Calculations on orthorhombic TiZnCu2S4 in Pmn2_1 with DFT (r2SCAN) yield an E_form of -0.90 eV/atom.